Task: estimate the HSE06+rVV10 on r2SCAN+rVV10 geometries result for one cesium atom on an unsupported 1T-phase PtSe2 monolayer with one selenium vacancy on the upper side (where it lands from above, in a periodic sheet of 47 atoms).
Answer: highest filled level relative to the vacuum (on the atom's side) -4.55 eV and lowest empty level relative to the vacuum (on the atom's side) -3.73 eV

Q: What does r2SCAN+rVV10 give for one Au atom on a free-standing pristine HfS2 monolayer with the octahedral 1T structure (where it lands, in a periodic sheet of 48 atoms) (remark: the spin state depends on the k-mesh)?
A: The highest filled level relative to the vacuum (on the atom's side) is -5.05 eV and the lowest empty level relative to the vacuum (on the atom's side) is -4.92 eV.

Task: estimate the HSE06+rVV10 on r2SCAN+rVV10 geometries result for lone gallium adatom on suspended monolayer 1H-MoS2 with one Mo and three of its coordinating S atoms missing, cut from the upper surface (where it lands from above, in a periodic sheet of 77 atoms).
Answer: highest filled level relative to the vacuum (on the atom's side) -5.77 eV and lowest empty level relative to the vacuum (on the atom's side) -4.76 eV

Q: What does r2SCAN+rVV10 give for free-standing monolayer 1H-WS2 with one S vacancy in the upper face (in a periodic sheet of 80 atoms)?
A: The highest filled level relative to the vacuum (upper face) is -5.93 eV and the lowest empty level relative to the vacuum (upper face) is -4.42 eV.